Simulation summary

Q: What does DFT (PBEsol) give for Ga7P3Sb4 (R3m, #160) (+2% uniaxial strain along [0001], other dimensions held)?
A: The ⟨dNN⟩ is 2.486 Å, the minimum distance from Sb to its nearest neighbors is 2.589 Å and the longest Sb bond length in the first coordination shell is 2.695 Å.

Task: estimate the DFT-LDA result for MoO3 (Pna2_1, #33) (+0.75% shear strain between [001] and [010]).
Answer: ⟨dNN⟩ 1.770 Å, minimum distance from Mo to its nearest neighbors 1.743 Å and longest Mo bond length in the first coordination shell 2.140 Å

Q: What does DFT (PBEsol) give for CuAuRb2O4 (Amm2, #38) (on the lattice of Cs2AuCuO4) (remark: doubtful)?
A: The ⟨dNN⟩ is 2.110 Å.

Q: What does DFT (PBE) give for TiZrPbSrO6 (Pmm2, #25) (+3% uniaxial strain along [001], other dimensions held)?
A: The ⟨dNN⟩ is 2.062 Å, the minimum distance from Zr to its nearest neighbors is 1.993 Å and the longest Zr bond length in the first coordination shell is 2.423 Å.

Q: What does PBE+D3(BJ) give for BiSb3S3Te3 (R3m, #160) (-3% uniaxial strain along [100], other dimensions held)?
A: The ⟨dNN⟩ is 2.810 Å, the minimum distance from Bi to its nearest neighbors is 2.716 Å and the longest Bi bond length in the first coordination shell is 2.737 Å.

Q: What does DFT (PBEsol) give for Li2AuAsSe4 (P-42m, #111) (on the lattice of AuLi2AsS4)?
A: The ⟨dNN⟩ is 2.345 Å and the ⟨d⟩ from the Se site to its 4 NNs is 2.367 Å.

Task: estimate the DFT (PBEsol) result for Nb2HfN3 (P-3m1, #164) (on the lattice of TiNb2N3).
Answer: ⟨dNN⟩ 2.161 Å and ⟨d⟩ from the Hf site to its 6 NNs 2.164 Å

Task: estimate the DFT (PBE) result for CeNO4 (Cmcm, #63) (+3% uniaxial strain along [100], other dimensions held).
Answer: ⟨dNN⟩ 1.566 Å, minimum distance from N to its nearest neighbors 1.291 Å and longest N bond length in the first coordination shell 1.296 Å

Task: estimate the DFT (PBE) result for FePb2TaO6 (Fm-3m) (-3% uniaxial strain along [001], other dimensions held) (remark: not the ground state).
Answer: ⟨dNN⟩ 2.142 Å, minimum distance from O to its nearest neighbors 1.948 Å and longest O bond length in the first coordination shell 2.043 Å

Task: estimate the PBE+D3(BJ) result for I-AuBr (I4_1/amd, #141) (+1.2% shear strain between [001] and [100]).
Answer: ⟨dNN⟩ 2.438 Å, minimum distance from Br to its nearest neighbors 2.437 Å and longest Br bond length in the first coordination shell 2.440 Å

Task: estimate the DFT (PBE) result for NbWO4 (Cmmm, #65) (on the lattice of WTiO4).
Answer: ⟨dNN⟩ 1.962 Å and ⟨d⟩ from the Nb site to its 6 NNs 2.021 Å

Q: What does DFT-LDA give for a freestanding sheet of ordered In0.5Ga0.5S0.5Se0.5 (+3% biaxial strain in its plane)?
A: The ⟨dNN⟩ is 2.498 Å, the thickness d from the bottommost to the topmost atom is 4.856 Å, the minimum distance from In to its nearest neighbors is 2.573 Å and the longest In bond length in the first coordination shell is 2.587 Å.

Q: What does DFT (PBEsol) give for Ti4Pb2O9F2 (C2/m, #12) (+3.38% shear strain between [010] and [100])?
A: The ⟨dNN⟩ is 1.980 Å, the minimum distance from F to its nearest neighbors is 2.277 Å and the longest F bond length in the first coordination shell is 2.581 Å.

Task: estimate the DFT (r2SCAN) result for InSc2YN4 (I4/mmm, #139) (+4.5% shear strain between [110] and [001]).
Answer: ⟨dNN⟩ 2.311 Å, minimum distance from In to its nearest neighbors 2.307 Å and longest In bond length in the first coordination shell 2.337 Å

Q: What does DFT (PBE) give for ordered Ta0.5Nb0.5N (P-6m2, #187) (on the lattice of TaNbC2)?
A: The ⟨dNN⟩ is 2.273 Å and the ⟨d⟩ from the N site to its 6 NNs is 2.276 Å.

Task: estimate the DFT (PBEsol) result for Rb2S (P63/mmc) (on the lattice of K2S).
Answer: ⟨dNN⟩ 3.162 Å and mean first-shell distance at the Rb site 3.397 Å

Q: What does DFT (PBEsol) give for GeSi4C4Sn (Imm2) (+3% biaxial strain in the (001) plane, other dimensions held)?
A: The ⟨dNN⟩ is 2.023 Å, the minimum distance from Sn to its nearest neighbors is 2.173 Å and the longest Sn bond length in the first coordination shell is 2.189 Å.

Task: estimate the DFT (PBEsol) result for Li2IrCd (F-43m) (on the lattice of Li2IrGa).
Answer: ⟨dNN⟩ 2.576 Å and ⟨d⟩ from the Cd site to its 8 NNs 2.576 Å

Q: What does DFT (PBE) give for SnCSi2O8 (C2, #5) (-2.25% biaxial strain in the (001) plane, other dimensions held)?
A: The ⟨dNN⟩ is 1.565 Å, the minimum distance from Si to its nearest neighbors is 1.633 Å and the longest Si bond length in the first coordination shell is 1.656 Å.

Task: estimate the DFT (PBEsol) result for a freestanding sheet of GeSSe.
Answer: ⟨dNN⟩ 2.464 Å, thickness d from the bottommost to the topmost atom 2.892 Å, unit-cell edge length a 3.486 Å and ⟨d⟩ from the Ge site to its 6 NNs 2.479 Å

Q: What does DFT (PBEsol) give for ordered Sc0.25In0.75N (P3m1, #156) (+1.6% biaxial strain in the (0001) plane, other dimensions held)?
A: The ⟨dNN⟩ is 2.150 Å, the minimum distance from N to its nearest neighbors is 2.096 Å and the longest N bond length in the first coordination shell is 2.189 Å.

Task: estimate the DFT (r2SCAN) result for VNb2TaO10 (Pm, #6) (remark: doubtful).
Answer: ⟨dNN⟩ 1.824 Å

Q: What does DFT (PBEsol) give for ordered NaTa0.5Nb0.5O3 (P4/mmm, #123) (+2.25% shear strain between [001] and [100])?
A: The ⟨dNN⟩ is 2.126 Å, the minimum distance from Ta to its nearest neighbors is 1.973 Å and the longest Ta bond length in the first coordination shell is 1.977 Å.

Q: What does DFT (PBE) give for Nb3Zr2C2N3 (I4mm, #107) (+3% biaxial strain in the (100) plane, other dimensions held)?
A: The ⟨dNN⟩ is 2.257 Å, the minimum distance from C to its nearest neighbors is 2.208 Å and the longest C bond length in the first coordination shell is 2.418 Å.